Computed values

Compound  Theory  Remark  Reaction enthalpy at 298 K [eV]
reaction Ru(CH3)Cp(CO)2(g) + 1/3 CH3OH(g) + 37/6 O2(g) → Ru(s) + 19/3 CO2(g) + 2 CO(g) + 14/3 H2(g)  ωB97M(2) with measured sublimation enthalpies  the same calculation in ωB97M-V missed its lab check  -24.51
MoO2I2/CH3OH process for Mo, MoO2I2(g) + 3 CH3OH(g) → Mo(s) + 3 HCHO(g) + 2 H2O(g) + 2 HI(g)  CCSD(T) with measured sublimation enthalpies  -  2.36